Computed values

compound & symmetry & method & enthalpy of mixing ΔH_mix from the I-4 end members In₄N₂PAs and Al₄N₂PAs [meV/atom] \\
\hline
Al2In2N2PAs & P1 & r²SCAN+D3(BJ)-ATM+SOC & -15.62 \\